DFT results

[r2SCAN+U] monoclinic NiGa2CrO6 (C2/c, monoclinic): mean onsite force constant of the nickel atoms = 216 N/m, mean onsite force constant of the gallium atoms = 340 N/m, mean onsite force constant of the chromium atoms = 386 N/m, mean onsite force constant of the oxygen atoms = 240 N/m
[r2SCAN+U] FePdPt2O6 (Cmmm): mean onsite force constant of the iron atoms = 104 N/m, mean onsite force constant of the palladium atoms = 403 N/m, mean onsite force constant of the platinum atoms = 661 N/m, mean onsite force constant of the oxygen atoms = 278 N/m